DFT results

mBEEF run on NbW3SSe7 (Pm), neutral W vacancy (site 3 of 3), 24-atom cell finished: density of states within about 0.4 eV of the Fermi level = 0.406 states/eV per atom
DFT-HSE06 run on tetragonal FePtCu2 (I-4m2, No. 119), (100) slab, t_film = 3.7 Å (remark: doubtful: it includes the strain energy of another functional's geometry) finished: surface energy = 1.62 J/m²
DFT-r2SCAN run on trigonal TiVInC (P-3m1, No. 164), Sn replacing In (Sn_In), 1/8 substitution finished: substitution energy = 0.05 eV
r2SCAN+rVV10 run on trigonal V2PdAgS4 (P-3m1, No. 164), (11-20) slab, t_film = 7.8 Å (remark: doubtful: it includes the strain energy of another functional's geometry) finished: surface energy = 1.23 J/m²
DFT-r2SCAN run on Sr3CaSc2Ag8Ge6 (Fmm2) finished: formation energy = -0.35 eV per atom
vdW-DF run on Hf4Te3SeH4I4 (R3m) (remark: doubtful: it includes the strain energy of another functional's geometry) finished: energy of mixing from HfTeHI and HfSeHI in the R3m structure = 0.674 meV/atom
DFT-r2SCAN run on tetragonal MgCuP (P4/nmm, No. 129), (001) slab, t_film = 6.1 Å finished: electron affinity = 2.53 eV
DFT-HSE06 run on rhombohedral In3Ga2PSb4 (R3m, No. 160), (11-20) slab, t_film = 8.8 Å finished: theoretical smallest direct gap = 1.323 eV